S on O's site next to interstitial H in α-quartz SiO2 in P3221 (net spin 0 μB at charge +1 and 1 μB at charge 0, in a metastable form at charge 0) was studied in DFT (r2SCAN) (remark: one charge is never the lowest (negative U); this method missed its lab check), where its transition level ε(+1/0) measured from the VBM equals 4.88 eV and its transition level ε(+1/0) measured down from the CBM equals 1.73 eV.
a bilayer of SnSSe (Se-Sn-S from the bottom) on SnS2 in AbC AbC stacking (sites lettered from the bottom, anions in capitals, strained to a common lattice) was studied in DFT (LDA) (remark: not checked against measurements), where its theoretical energy band gap equals 0.69 eV.
Within G0W0 from r2SCAN + r2SCAN relaxation energies, the point defect N_i in ordered Ga0.25Al0.75P in P-43m, cubic (ordered alloy) (remark: a lower state may be missing; a charge may not be stable; not converged with the cell's size; not checked against measurements) is found to have a transition level ε(+2/+1) measured from the VBM of 0.00 eV.
Within RPBE//r2SCAN+rVV10, the reaction OH* + MeOH → OMe* + H2O (surface group's replacement) on amorphous InGaZnO4 with a surface OH density of 6.9 nm⁻² (simulation cell of area 1.16 nm²) (remark: not checked against measurements; one patch of a glass that a learned potential made; the barrier may be largely the molecule's release from another site) is found to have a reaction barrier with respect to the adsorbed initial state of 0.87 eV, a transition-state energy relative to the separated reactants of 0.69 eV, a ΔE‡_rev (adsorbed products → TS) of 0.52 eV and an effective barrier with desorption included (largest climb from any state to a later one along the reaction path) of 0.87 eV.
interstitial H in amorphous In-Ga-Zn-O with an In:Ga:Zn atomic ratio of 3:2:1 (sample #1, 174 atoms) was studied in HISS + transition-state theory with r2SCAN prefactors (remark: a learned potential made the glass; the activation energy is too high, to judge by measurements), where its base-10 logarithm of the defect diffusivity in cm²/s at 100 °C in the +1 charge state equals -18.8, its base-10 logarithm of the defect diffusivity in cm²/s at 200 °C in the +1 charge state equals -15.3, its base-10 logarithm of the defect diffusivity in cm²/s at 300 °C in the +1 charge state equals -13.0 and its base-10 logarithm of the defect diffusivity in cm²/s at 400 °C in the +1 charge state equals -11.4.
A Cl atom (bonded to Ga of the surface) of reacted AlCl3 (split into AlCl2 (on Ga and N) and Cl (on Ga)) on bare GaN(10-10) surface (1.01 nm⁻² coverage) was studied in r2SCAN ΔSCF on r2SCAN+rVV10 geometries (remark: its lab check passed, but had no case like this; other products may be lower), where its E_B(Cl 2p3/2) (adsorbate-free surface E_vac = 0, calibrated to one experimental line) equals 203.06 eV.
The V_O–F_O pair in cubic yttrium oxide in Ia-3, cubic (charge 0, spin 1/2, about C1 symmetry, nucleus: Y with 5 O at 2.21 to 2.36 Å, 3.88 Å from the atom with the most spin) was studied in r2SCAN on HSE06 geometries, where its integrated spin magnetization in the atom's Voronoi volume equals 0.019 electrons.
Within DFT-PBEsol, an unsupported (111) film with a thickness of 2.2 nm, made of nickel in Fm-3m, cubic (at 300 K, for charge transport in the [1-21] direction in a slab of 11 atomic planes) (remark: not checked against measurements) is found to have a width-normalized ballistic conductance of 44.0 G₀/nm, a Sharvin conductance per unit area of 1.55 ×10¹⁵ S/m², a bulk-normalized ballistic conductance per area of 0.818, a conductivity relative to bulk at the same constant relaxation time of 0.802 and a majority-spin ballistic conductance fraction G_maj/(G_maj + G_min) of 31 %.
the Nb_Pd defect 4.5 Å below the Pd(111) surface was studied in RPBE on rescaled rev-vdW-DF2 geometries (remark: the same calculation in rev-vdW-DF2 missed its lab check on pure metals), where its substitution energy of Nb for Pd relative to bulk Nb and bulk Pd equals -2.75 eV.
the unimolecular decomposition WCl5(NiPr2)⁻ → NiPr2 + WCl5⁻ in vacuum was studied in ωB97M-V//ωB97X-D3(BJ) (remark: not checked against measurements; far from the other functionals), where its energy of dissociation at 0 K equals 2.04 eV.
The removal of one surface atom as GaH3(g) on H adsorbed on clean GaAs(110), coverage 11.8 nm⁻² (cell area 1.35 nm²) was studied in RPBE//r2SCAN+rVV10 (remark: not checked against measurements; a rebuilt layer, which a real surface needn't reach; an upper bound), where its E_removal (easiest site found, any ligands from the surface) equals 1.76 eV.
An ordered monolayer of the carboxylic acid C9H18O2 (R-COOH → RCOO* + H*, R = octyl, H* on a surface anion) on bare MgO(100) surface (3.25 molecules per square nanometre, with 2 in the computational cell) was studied in optB88-vdW on rev-vdW-DF2 geometries (remark: not checked against measurements), where its ΔE_rxn per molecule (vs uncoated surface + gas, negative if favourable) equals -2.31 eV.
An O dangling bond (backed by two Al) with F in place of the O (charge 0; 2.0 Å into the amorphous Al2O3 from the interface; nearest its centre are F at 0.0 Å, Al at 1.8 Å and Al at 2.0 Å) in a stack of amorphous Al2O3 on monolayer MoS2 was studied in PBEsol on HSE06+D3(BJ) geometries (remark: atoms' shifts narrowly missed their lab check; one small model of the interface), where its initial-state Al 2p BE with the defect minus that without it, for one atom 1.8 Å from the defect center equals 0.21 eV, its initial-state Al 2p BE with the defect minus that without it, for one atom 2.0 Å from the defect center equals 0.21 eV, its defect-induced initial-state O 1s binding-energy shift for one atom 2.6 Å from the defect center (lower-valued of 2 site types at that distance) equals 0.05 eV, its initial-state O 1s core-electron binding energy shift (ΔCEBE) induced by the defect on one atom lying 2.6 Å from its centre, the higher in value of 2 classes at that radius equals 0.13 eV, its initial-state O 1s BE with the defect minus that without it, for one atom 2.7 Å from the defect center equals 0.07 eV and its initial-state O 1s BE with the defect minus that without it, for one atom 2.8 Å from the defect center equals 0.05 eV.
Within r2SCAN+rVV10, Rh_5 cluster on the clean IrO2(110) surface (most stable structure that is 3D or stands on the surface) (remark: the thin slab distorts) is found to have a minimum intra-cluster Rh-Rh bond length of 2.41 Å, a minimum distance to surface O atoms of 2.03 Å, a net Bader charge of the cluster of 1.54 e, a cluster-projected net spin moment, Hirshfeld scheme of 3.0 μB and an E_adh, frozen free-cluster reference (positive = bound) of 10.89 eV.
Within DFT (r2SCAN), a Zn atom (bonded to 3 O and 1 H; to 4 O without the defect; 1.97 Å from the defect) at an O vacancy holding one H (charge +1; as H on metal; the missing O was bonded to 1 Ga and 3 Zn; nearest metals Ga at 1.9 Å, Zn at 2.0 Å, Zn at 2.5 Å, Zn at 2.6 Å and Zn at 3.5 Å) in non-crystalline Ga-Zn oxide of metal composition Ga:Zn = 1:2 (remark: such values missed their lab check; a learned potential made the glass) is found to have an electric quadrupole interaction constant C_Q(⁶⁷Zn) of 33.3 MHz and an asymmetry parameter η of the electric field gradient tensor of 0.76.
Within HSE06 on r2SCAN geometries, a Ga atom (bonded to 4 O; 3.85 Å from the defect) at an O vacancy holding one H (charge -1; as H on metal; the missing O was bonded to 1 In and 2 Ga; nearest metals In at 1.9 Å, Ga at 2.0 Å, Ga at 2.8 Å, Ga at 3.5 Å and Ga at 3.6 Å) in amorphous In-Ga oxide (In:Ga = 1:5) (remark: such values missed their lab check; a learned potential made the glass; it may ionize in a larger cell; metals trap two of the electrons, and in HSE06 such forms are almost never as stable as charge +1) is found to have a nuclear quadrupole coupling constant C_Q of ⁷¹Ga of -12.3 MHz.